{"compound": "Cu₂MoO₃", "space_group": "No. 99", "method": "DFT-r2SCAN", "theoretical band gap [eV]": 0.00}
{"compound": "Y2Mn2O3S2", "space_group": "I-4m2", "method": "DFT-r2SCAN", "remark": "not an altermagnet", "spin polarisation of a current along its best direction [%]": 0.00, "largest altermagnetic splitting [eV]": 0.00, "mean altermagnetic splitting [eV]": 0.000}
{"compound": "Fe2PdS4", "space_group": "P4122", "method": "r2SCAN+rVV10", "volume [Å³ per atom]": 17.2}
{"compound": "Nb₂CoC₂", "space_group": "No. 139", "method": "DFT-r2SCAN", "volume [Å³ per atom]": 11.5}
{"compound": "YSbO₃", "space_group": "No. 62", "method": "DFT-HSE06", "theoretical least direct gap [eV]": 3.85, "theoretical band gap with spin-orbit coupling [eV]": 3.45}
{"compound": "Cu₃In₃Ga₂P₂S₆", "space_group": "No. 112", "method": "AMSET (on r2SCAN's bands)", "mobility of electrons in the cell [cm²/(V s)]": 853.0, "mobility of holes in the cell [cm²/(V s)]": 36.2}
{"compound": "CrOsO₄", "space_group": "No. 13", "system": "transition: Néel", "method": "r2SCAN linear response", "mean-field Néel temperature by linear response [K]": 567, "Curie-Weiss temperature by linear response [K]": -630, "magnon bandwidth by linear response [meV]": 156, "magnon speed by linear response [km/s]": 30.6}
{"compound": "AlSiTe₃", "space_group": "No. 162", "method": "SCAN", "magnetic moment [μB per atom]": 0.00}
{"compound": "La₂CuTcO₆", "space_group": "No. 14", "method": "r2SCAN+U", "volume [Å³ per atom]": 12.7}
{"compound": "Hf₄CrNi₃As₄", "space_group": "No. 6", "method": "DFT-r2SCAN", "remark": "the magnetic order is undecided", "magnetic moment [μB per atom]": 0.00}
{"compound": "Mo₅Mn₆Si₈", "space_group": "No. 62", "method": "DFT-r2SCAN", "gain of a spin spiral over the lowest collinear order [meV per magnetic atom]": 0.0, "angle from collinear of the spiral's nearest spins that turn [°]": 0.00, "twist of the spin spiral [° per nm]": 0}
{"compound": "YCu3ScTc3O12", "space_group": "R-3", "method": "r2SCAN+U+rVV10", "theoretical least direct gap [eV]": 0.93}
{"compound": "Sr₂SbI", "space_group": "No. 166", "method": "DFT-r2SCAN", "density [g/cm³]": 4.37, "energy above competing phases [meV/atom]": 6, "cohesive energy [eV/atom]": 3.43}
{"compound": "BaIn₂Sb₂", "space_group": "No. 166", "method": "r2SCAN+rVV10", "formation energy [eV per atom]": -0.66}
{"compound": "MgTi₄Mn₂", "space_group": "No. 139", "method": "DFT-r2SCAN", "volume [Å³ per atom]": 17.2}
{"compound": "MnCuBi", "space_group": "P4/nmm", "method": "DFT-r2SCAN", "largest atomic moment [μB]": 4.16, "magnetisation [T]": 0.00, "size of the spin polarisation at Fermi level [%]": 0.00, "lead of parallel spins over the best other order [meV per magnetic atom]": -7}